## a free-standing (101) film of 8 cation layers cut from polar orthorhombic (Pca21) HfO2, polar axis c, 1×2 cell, with 3 × (F⁻ added on the positive face and O replaced by F on the negative face) per 73 Å² cell
LDA on r2SCAN+rVV10 geometries results
remark: not checked against measurements
total energy of the corresponding bulk phase relative to the bulk m-phase (P21/c): 48.6 meV per cation
E_vac at the face with positive polarisation charge referenced to E_vac at the face with negative polarisation charge: 1.11 eV